Calculated properties

1. 4H-SiC (P63mc), vacancy on Si's site, 4H polytype, hexagonal (h) Si site, charge +2, no free-carrier scattering, averaged over directions: PBEsol (partly with r2SCAN force constants) + T-matrix and Boltzmann transport (remark: the same calculation in r2SCAN missed its lab check on dopants that give free carriers; the defect's scattering is probably a little low; the change in the bonds probably reaches beyond the atoms calculated; from a small supercell, whose images affect the defect strongly; a lower structure may have been missed; this charge state may not be the stable one; sensitive to a small gap between the defect's levels) lattice thermal conductivity at 300 K (1e17 defects/cm³) 423 W/(m K), lattice thermal conductivity at 300 K (1e18 defects/cm³) 404 W/(m K), lattice thermal conductivity at 300 K (1e19 defects/cm³) 297 W/(m K), lattice thermal conductivity at 300 K (1e20 defects/cm³) 127 W/(m K)